Calculated properties

LDA run on Pca21-phase HfO₂ doped with 12.5% Al and 6.25% Ti (cation-site basis) and containing 3.12% compensating O vacancies (O-site basis), stress-free, one quasi-random Hf26Al4Ti2O62 cell, single domain, axis 1 the long one and 3 along the polarization as counted from fluorite (remark: not checked against measurements) finished: d33,f of a substrate-clamped film along the c axis = -8.65 pm/V
PBEsol run on rutile TiO2 with 1 Al for Ti and 1 F for O in 8 formula units, lowest arrangement found, (110) film clamped to the lattice of SnO2, space group P1, the ideal rutile cell's axes a ≤ b (remark: the same calculation in r2SCAN+rVV10 missed its lab check; the cell is polar, so this may be a frozen ferroelectric's response; r2SCAN+rVV10 missed a lab check of how strain shifts anatase's soft mode; undoped rutile TiO2 comes out much too soft) finished: ω_soft (E ∥ a) = 71 1/cm, soft phonon frequency for polarization along b = 71 1/cm, soft-mode frequency (E ∥ c) = 71 1/cm, Δε_soft/ε_ion along a = 0.20, ratio of the soft-mode dielectric strength to the ionic permittivity along b = 0.14, ratio of the soft-mode dielectric strength to the ionic permittivity along c = 0.15
r²SCAN run on Cu at the Σ5 symmetric tilt grain boundary with [001] tilt axis and (310) GB plane in bcc Mo, substituting for Mo 1.2 Å from the boundary plane, one solute atom per 0.78 nm² (remark: this method missed its lab check) finished: energy of the segregated solute minus that of the solute on a substitutional site in bulk Mo = -0.54 eV
transition-state theory on rev-vdW-DF2//r2SCAN+rVV10 run on amorphous Al2O3 with 7.2 OH per nm², reaction O-H* + MoO2Cl2 → O-MoO2Cl* + HCl at a full inhibitor layer of hexafluoroacetylacetone (enol) (bound by Hhfac + OH* → C5HO2F6* + H2O; 2.7 per nm²), less one molecule per cell,, 1.11 nm² cell, gas at 10 Pa (remark: not checked against measurements; one patch of a glass that a learned potential made; the slab has a lower form; with estimated vibrations) finished: log10 of the site-normalised net rate (s⁻¹) at 250 °C, parallel reactions not considered = -4.4, log10 of the site-normalised net rate (s⁻¹) at 400 °C, parallel reactions not considered = -4.0, log10 of the site-normalised net rate (s⁻¹) at 550 °C, parallel reactions not considered = -3.7